Calculated properties

Zn2SeTe [No. 156], P_Te, substituted fraction x = 1/9 by PBE (remark: doubtful: it includes the strain energy of another functional's geometry) => substitution energy 0.9 eV
Ag2TlI3 [No. 63], Te_I (2-fold site), substituted fraction x = 1/12 by PBEsol => substitution energy 1.6 eV
Ge3Si7 [No. 8], Sb_Ge (site 1 of 3), substituted fraction x = 1/9 by PBEsol (remark: doubtful: it includes the strain energy of another functional's geometry) => substitution energy 0.9 eV
gamma-Si3N4, Ge_Si (4-fold site), substituted fraction x = 1/12 by PBE => substitution energy 2.1 eV
MgSiO3 ilmenite, Au_Mg, substituted fraction x = 1/14 by r2SCAN => substitution energy 8.9 eV
low-pressure magnesium boron nitride, Zn-for-B substitution, 1/8 substitution by AM05 (remark: doubtful: it includes the strain energy of another functional's geometry) => substitution energy 3.6 eV
NiCoHfSi2 [No. 12], Ge_Si (next to 3 Co, 1 Ni and 1 Si), substituted fraction x = 1/12 by optB86b-vdW (remark: doubtful: it includes the strain energy of another functional's geometry) => substitution energy 0.8 eV
Al3In2Sb2As3 [No. 8], Sn_Sb (next to 1 Al and 3 In), substituted fraction x = 1/6 by PBEsol (remark: doubtful) => substitution energy 0.6 eV
CrWSi4 [No. 12], Mn_Cr, substituted fraction x = 1/6 by PBEsol => substitution energy 0.2 eV
Al2GaN3 [No. 36], C_N (next to 2 Al and 2 Ga), substituted fraction x = 1/18 by PBEsol => substitution energy 4.6 eV
Zn3Cd2S5 [No. 8], Cu_Zn (site 2 of 3), substituted fraction x = 1/9 by PET-OMat-S (machine-learned potential) => substitution energy 1.6 eV
wurtzite CdTe [P63mc], Br substituting for Te, 1 in 18 by PBE (remark: doubtful) => substitution energy 0.3 eV
GeSb2Se2Te2 [No. 166], As_Se, substituted fraction x = 1/8 by optB88-vdW (remark: doubtful: it includes the strain energy of another functional's geometry) => substitution energy 0.7 eV
HfTaNbC3 [I4mm], Ti substituting for Nb, 1 in 5 by MACE-MPA-0 (machine-learned potential) => substitution energy -0.7 eV
Mg2ZrO4 [Imma], Ti substituting for Zr, 1 in 4 by PET-OMat-S (machine-learned potential) => substitution energy 0.8 eV
SiGe [No. 11], S_Ge (next to 3 Ge and 1 Si), in-plane biaxial strain of -1.2%, (001) orientation (pseudocubic {110}), 1-in-16 substitution by r2SCAN (remark: doubtful: it includes the strain energy of another functional's geometry) => substitution energy 1.5 eV
GaInO3 [No. 1], Al_Ga (4-fold site), substituted fraction x = 1/6 by PET-OMat-S+D3(BJ) (machine-learned potential) => substitution energy -2.6 eV
NiTiSi2 [No. 47], Fe_Ni, substituted fraction x = 1/8 by AM05 (remark: doubtful: it includes the strain energy of another functional's geometry) => substitution energy 0.4 eV
Ge2PbC3 [No. 156], Sn_Ge (site 2 of 2), substituted fraction x = 1/8 by vdW-DF-cx (remark: doubtful: it includes the strain energy of another functional's geometry) => substitution energy 0.4 eV
AlGa3N4 [No. 215], Pb_Al, substituted fraction x = 1/4 by PBEsol => substitution energy 5.9 eV
PbAl2O4 [Ama2], Ge substituting for Al, 1 in 12 by RPBE (remark: doubtful: it includes the strain energy of another functional's geometry) => substitution energy 5.7 eV
Al4Li9 [No. 2], Ge_Al (site 1 of 2), substituted fraction x = 1/8 by PBEsol => substitution energy -0.7 eV
GaAlP2 [R3m], Cd substituting for Al, 1 in 7 by PBEsol+D3 (remark: doubtful: it includes the strain energy of another functional's geometry) => substitution energy 1.3 eV
SnCdZr4C2 [No. 187], Pb_Sn, substituted fraction x = 1/4 by LDA => substitution energy 0.5 eV